First-principles data

compound	symmetry	system	theory	result
La3Pt2AuIn3	No. 189	-	DFT-PBEsol	heat of formation -0.9 eV/atom
ZrPtSi	No. 189	-	LAK	heat of formation -1.1 eV/atom
Eu2MgH6	P-3m1	-	WC	net spin moment 1.6 μB/atom
Sc2Ir3Pb2	No. 160	in the Sc2Ir3Sn2 lattice	DFT-HSE06	calculated E_gap 0.0 eV
CuInSi2O6	R3	-0.5% biaxial strain in the (0001) plane	PET-MAD-S 1.6+D3(BJ) (machine-learned potential)	volume per atom 10 Å³ per atom
CrNi2Al	No. 225	-	PBEsol+DMFT	maximum dynamically screened moment of a d shell in the paramagnetic state 3.456 μ_B; maximum equal-time d-shell moment 3.707 μ_B
TaZnAl2	No. 123	-	SevenNet-l3i5 (machine-learned potential)	Debye temperature from elastic constants 292.8 K
Y2O2Te	No. 139	-	DFT-PBEsol	directionally averaged hole effective mass (harmonic mean) 0.408 m_0